At the r²SCAN+rVV10 level, the antipolar Pbca phase of HfO₂ with 6.25% cation-site Y and 3.12% anion-site F substitution (σ = 0, single SQS configuration, Hf₃₀Y₂O₆₂F₂) (remark: not checked against measurements) shows an energy referenced to the polar Pca21 structure of -16.9 meV per formula unit. According to HSE06 on r²SCAN+rVV10 geometries, Zn-doped orthorhombic Pbcn Hf₀.₅Zr₀.₅O₂ with 3.12% of cation sites doped and charge-compensating O vacancies on 1.56% of O sites (σ = 0, single SQS configuration, Zr₁₆Hf₁₅ZnO₆₃) (remark: not checked against measurements) has an energy referenced to the polar Pca21 structure of 38.9 meV per formula unit.